[r2SCAN+rVV10] KAgUSe3 (Cmcm): electron density of states mass = 5.6 m_e, effective density of conduction states at 300 K = 3.4e+20 per cm³, distance to the next conduction band of its spin = 0.00 eV, distance to the conduction bottom of the other spin = 0.94 eV, hole mass = 1.6 m_e, hole density of states mass = 1.3 m_e
[r2SCAN meta-GGA] ZnScAlS4 (Imma): electron density of states mass = 0.40 m_e, effective density of conduction states at 300 K = 6.4e+18 per cm³, distance to the next conduction band = 0.71 eV, hole mass = 0.63 m_e, hole density of states mass = 0.89 m_e, effective density of valence states at 300 K = 2.1e+19 per cm³
[r2SCAN meta-GGA] rubidium scandium neptunium oxide (Rb₃ScNp₂O₉) (P3̄m1): electron density of states mass = 7.2 m_e, effective density of conduction states at 300 K = 4.8e+20 per cm³, distance to the next conduction band of its spin = 0.00 eV, hole density of states mass = 40 m_e, effective density of valence states at 300 K = 6.3e+21 per cm³, distance to the next valence band of its spin = 0.25 eV
[r2SCAN meta-GGA] potassium lithium niobium oxide (K₂LiNbO₄) (P2₁/c): electron density of states mass = 0.61 m_e, effective density of conduction states at 300 K = 1.2e+19 per cm³, distance to the next conduction band = 0.80 eV, hole mass = 25 m_e, hole density of states mass = 24 m_e, effective density of valence states at 300 K = 2.9e+21 per cm³
[r2SCAN+rVV10] orthorhombic Ga2Se3 (Imm2): electron density of states mass = 0.17 m_e, effective density of conduction states at 300 K = 1.7e+18 per cm³, distance to the next conduction band = 1.30 eV, hole mass = 0.82 m_e, hole density of states mass = 1.4 m_e, effective density of valence states at 300 K = 4.1e+19 per cm³
[r2SCAN+U+rVV10] cesium silver molybdenum bromide (CsAgMoBr₆) (C2): electron density of states mass = 12 m_e, effective density of conduction states at 300 K = 1e+21 per cm³, distance to the next conduction band of its spin = 2.68 eV, hole mass = 9.4 m_e, hole density of states mass = 9.1 m_e, effective density of valence states at 300 K = 6.8e+20 per cm³
[r2SCAN meta-GGA] CsRe(H₃PO₄)(HPO₄)₂ (P1̄): electron density of states mass = 25 m_e, effective density of conduction states at 300 K = 3.1e+21 per cm³, distance to the next conduction band of its spin = 0.22 eV, hole density of states mass = 24 m_e, effective density of valence states at 300 K = 3e+21 per cm³, distance to the next valence band of its spin = 1.87 eV
[r2SCAN+rVV10] cesium lutetium cadmium telluride (CsLuCdTe₃) (Cmcm): electron density of states mass = 0.79 m_e, effective density of conduction states at 300 K = 1.7e+19 per cm³, distance to the next conduction band = 0.26 eV, hole mass = 0.48 m_e, hole density of states mass = 0.72 m_e, effective density of valence states at 300 K = 1.5e+19 per cm³
[r2SCAN meta-GGA] lutetium titanium oxide (Lu₂TiO₅) (Pnma): electron density of states mass = 5.1 m_e, effective density of conduction states at 300 K = 2.9e+20 per cm³, distance to the next conduction band = 0.00 eV, hole mass = 2.3 m_e, hole density of states mass = 5.9 m_e, effective density of valence states at 300 K = 3.6e+20 per cm³
[r2SCAN+rVV10] C₁₀H₁₃BrO₄S (P1̄): electron density of states mass = 14 m_e, effective density of conduction states at 300 K = 1.3e+21 per cm³, distance to the next conduction band = 0.00 eV, hole mass = 11 m_e, hole density of states mass = 11 m_e, effective density of valence states at 300 K = 9.3e+20 per cm³
[r2SCAN+rVV10] C₁₂H₁₀O₁₆Tb₂ (P1̄): electron density of states mass = 6.8 m_e, effective density of conduction states at 300 K = 4.4e+20 per cm³, distance to the next conduction band = 0.15 eV, hole mass = 4.5 m_e, hole density of states mass = 7.3 m_e, effective density of valence states at 300 K = 5e+20 per cm³
[r2SCAN+rVV10] C₁₄H₁₆O₃ (P2₁/m): electron density of states mass = 7.7 m_e, effective density of conduction states at 300 K = 5.4e+20 per cm³, distance to the next conduction band = 0.09 eV, hole mass = 9.5 m_e, hole density of states mass = 7.3 m_e, effective density of valence states at 300 K = 5e+20 per cm³
[r2SCAN+rVV10] indium aluminum arsenide (In₂AlAs₃) (I4̄m2): electron density of states mass = 0.064 m_e, effective density of conduction states at 300 K = 4e+17 per cm³, distance to the next conduction band = 1.10 eV, hole mass = 0.39 m_e, hole density of states mass = 0.89 m_e, effective density of valence states at 300 K = 2.1e+19 per cm³
[r2SCAN+rVV10] barium gadolinium indium sulfide (Ba₃GdInS₆) (R3̄c): electron density of states mass = 0.61 m_e, effective density of conduction states at 300 K = 1.2e+19 per cm³, distance to the next conduction band of its spin = 0.07 eV, distance to the conduction bottom of the other spin = 0.05 eV, hole mass = 2.0 m_e, hole density of states mass = 4.7 m_e
[r2SCAN+U] cerium yttrium aluminum oxide (CeYAl₂O₆) (Imm2): electron density of states mass = 3.3 m_e, effective density of conduction states at 300 K = 1.5e+20 per cm³, distance to the next conduction band of its spin = 0.04 eV, distance to the conduction bottom of the other spin = 0.19 eV, hole density of states mass = 25 m_e, effective density of valence states at 300 K = 3.2e+21 per cm³
[r2SCAN meta-GGA] GdTbO₂S (P3m1): electron density of states mass = 1.3 m_e, effective density of conduction states at 300 K = 3.9e+19 per cm³, distance to the next conduction band of its spin = 0.17 eV, hole mass = 1.2 m_e, hole density of states mass = 2.9 m_e, effective density of valence states at 300 K = 1.2e+20 per cm³
[r2SCAN+rVV10] Ag₃(PF₆)F₂ (C222): electron density of states mass = 0.80 m_e, effective density of conduction states at 300 K = 1.8e+19 per cm³, distance to the next conduction band = 2.04 eV, hole mass = 9.5 m_e, hole density of states mass = 10 m_e, effective density of valence states at 300 K = 7.9e+20 per cm³
[r2SCAN+U] Tl2NiAsF6 (P-1): electron density of states mass = 6.2 m_e, effective density of conduction states at 300 K = 3.9e+20 per cm³, distance to the next conduction band of its spin = 1.62 eV, hole mass = 3.1 m_e, hole density of states mass = 3.4 m_e, effective density of valence states at 300 K = 1.6e+20 per cm³
[r2SCAN meta-GGA] beta-MnS (F4̄3m): electron density of states mass = 1.1 m_e, effective density of conduction states at 300 K = 3.1e+19 per cm³, distance to the next conduction band of its spin = 0.60 eV, hole mass = 3.9 m_e, hole density of states mass = 8.9 m_e, effective density of valence states at 300 K = 6.7e+20 per cm³
[r2SCAN meta-GGA] thallium neptunium molybdenum oxide (TlNpMoO₆) (P3̄1c): electron density of states mass = 3.5 m_e, effective density of conduction states at 300 K = 1.6e+20 per cm³, distance to the next conduction band of its spin = 0.02 eV, distance to the conduction bottom of the other spin = 0.25 eV, hole mass = 13 m_e, hole density of states mass = 9.2 m_e
[r2SCAN meta-GGA] Tl2MgHfO6 (R3): electron density of states mass = 0.31 m_e, effective density of conduction states at 300 K = 4.4e+18 per cm³, distance to the next conduction band = 2.07 eV, hole mass = 3.4 m_e, hole density of states mass = 5.4 m_e, effective density of valence states at 300 K = 3.2e+20 per cm³
[r2SCAN meta-GGA] Cs2NaPbF6 (Fm-3m): electron density of states mass = 2.4 m_e, effective density of conduction states at 300 K = 9.4e+19 per cm³, hole mass = 6.7 m_e, hole density of states mass = 6.4 m_e, effective density of valence states at 300 K = 4.1e+20 per cm³, distance to the next valence band of its spin = 2.79 eV
[r2SCAN+U] magnesium scandium vanadium oxide (MgSc₂V₂O₈) (C2): electron density of states mass = 7.1 m_e, effective density of conduction states at 300 K = 4.8e+20 per cm³, distance to the next conduction band of its spin = 0.02 eV, distance to the conduction bottom of the other spin = 0.75 eV, hole mass = 6.0 m_e, hole density of states mass = 5.1 m_e
[r2SCAN+U+rVV10] Cs2GaVCl6 (Fm-3m): electron density of states mass = 13 m_e, effective density of conduction states at 300 K = 1.1e+21 per cm³, distance to the next conduction band of its spin = 1.14 eV, hole mass = 0.64 m_e, hole density of states mass = 1.3 m_e, effective density of valence states at 300 K = 3.6e+19 per cm³
[r2SCAN meta-GGA] potassium nickel neptunium sulfide (KNiNpS₃) (Cmcm): electron density of states mass = 9.5 m_e, effective density of conduction states at 300 K = 7.4e+20 per cm³, distance to the next conduction band of its spin = 0.34 eV, hole mass = 2.3 m_e, hole density of states mass = 5.7 m_e, effective density of valence states at 300 K = 3.4e+20 per cm³
[r2SCAN+U] Pb2CrF7 (P21/c): electron density of states mass = 3.7 m_e, effective density of conduction states at 300 K = 1.8e+20 per cm³, distance to the next conduction band of its spin = 0.00 eV, distance to the conduction bottom of the other spin = 0.71 eV, hole mass = 6.4 m_e, hole density of states mass = 3.1 m_e
[r2SCAN+rVV10] lanthanum zinc arsenide (LaZn₃As₃) (P6₃/m): electron density of states mass = 1.7 m_e, effective density of conduction states at 300 K = 5.8e+19 per cm³, distance to the next conduction band = 0.04 eV, hole mass = 0.27 m_e, hole density of states mass = 0.33 m_e, effective density of valence states at 300 K = 4.8e+18 per cm³
[r2SCAN meta-GGA] ZnGeF₆ (R3̄): electron density of states mass = 0.54 m_e, effective density of conduction states at 300 K = 9.9e+18 per cm³, hole mass = 7.0 m_e, hole density of states mass = 23 m_e, effective density of valence states at 300 K = 2.7e+21 per cm³, distance to the next valence band = 0.00 eV
[r2SCAN+rVV10] potassium zinc neptunium sulfide (KZnNpS₃) (Cmcm): electron density of states mass = 0.44 m_e, effective density of conduction states at 300 K = 7.2e+18 per cm³, distance to the next conduction band of its spin = 0.26 eV, distance to the conduction bottom of the other spin = 0.30 eV, hole mass = 0.96 m_e, hole density of states mass = 2.5 m_e
[r2SCAN meta-GGA] sodium strontium ruthenium oxide (NaSrRuO₄) (I4mm): electron density of states mass = 1.1 m_e, effective density of conduction states at 300 K = 3e+19 per cm³, distance to the next conduction band of its spin = 0.61 eV, hole mass = 2.6 m_e, hole density of states mass = 4.3 m_e, effective density of valence states at 300 K = 2.2e+20 per cm³
[r2SCAN meta-GGA] Na2Cd2IrO6 (C2/m): electron density of states mass = 3.9 m_e, effective density of conduction states at 300 K = 1.9e+20 per cm³, distance to the next conduction band of its spin = 0.26 eV, hole mass = 2.7 m_e, hole density of states mass = 4.7 m_e, effective density of valence states at 300 K = 2.6e+20 per cm³
[r2SCAN+rVV10] Fr2HCl (R-3m): electron density of states mass = 0.46 m_e, effective density of conduction states at 300 K = 7.9e+18 per cm³, distance to the next conduction band = 1.65 eV, hole mass = 5.7 m_e, hole density of states mass = 13 m_e, effective density of valence states at 300 K = 1.2e+21 per cm³